Simulation summary

Within r²SCAN-D4//ωB97X-D3(BJ), gaseous S2Cl2 (name: disulfur dichloride) (remark: not checked against measurements) is found to have a VEA of 0.65 eV and a negative-ion vertical detachment energy of 3.24 eV.
gaseous Ni(PH3) (name: (phosphine)nickel) was studied in B2GP-PLYP-D3(BJ)//ωB97X-D3(BJ) (remark: not checked against measurements; the double hybrid and the other functionals disagree; an electronic state is unsure), where its VEA equals -1.35 eV.